Pd6AuSb2 (C2/m), neutral Au vacancy, 36-atom cell, from the pure elements by PET-OMat-S (machine-learned potential) -> formation energy E_f 0.26 eV
LiUBO5 (P21/c), neutral O vacancy (site 2 of 5), 32-atom cell, from the pure elements by DFT (PBEsol) -> formation energy E_f 4.59 eV
TaWS2Se2 (P3m1), neutral S-on-Se antisite (next to 3 W), 24-atom cell, from the pure elements by r2SCAN+rVV10 (remark: doubtful: it includes the strain energy of another functional's geometry) -> formation energy E_f -0.49 eV
AgAu3 (#25), neutral Au antisite on the Ag site, 32-site supercell, μ_Ag at the Ag-rich limit by HSE06 hybrid DFT (remark: doubtful: it includes the strain energy of another functional's geometry) -> formation energy E_f 0.16 eV
CuNi3SbSn2 (#8), neutral Cu vacancy, relative to the pure elements, supercell of 35 atoms by r2SCAN+rVV10 -> formation energy E_f 0.59 eV
Sn4Ge3Si3 (Cm), neutral Si vacancy (site 1 of 3), 30-atom cell, from the pure elements by r2SCAN meta-GGA -> formation energy E_f 2.47 eV
Ge2V (#139), neutral interstitial B atom, 27-site supercell, μ_V at the V-rich limit by DFT-LDA (remark: doubtful: it includes the strain energy of another functional's geometry) -> formation energy E_f 0.67 eV
AlLiO6Si2 (#21), neutral interstitial Al, relative to the pure elements, supercell of 40 atoms by DFT (PBEsol) -> formation energy E_f 3.87 eV
C4HfTa3 (#139), neutral C vacancy (next to 1 Hf and 5 Ta), relative to the pure elements, supercell of 32 atoms by DFT (PBEsol) -> formation energy E_f 0.88 eV
Au6InMg (#187), neutral Au vacancy (site 2 of 2), relative to the pure elements, supercell of 24 atoms by MACE-MPA-0 (machine-learned potential) -> formation energy E_f 0.37 eV
AuCu3Zn4 (#123), neutral Cu antisite on the Au site, relative to the pure elements, supercell of 32 atoms by DFT (PBEsol) -> formation energy E_f 0.34 eV
Sr2Sb2O2S3 (C2/m), neutral O interstitial, 27-atom cell, from the pure elements by SevenNet-0 (machine-learned potential) -> formation energy E_f -1.13 eV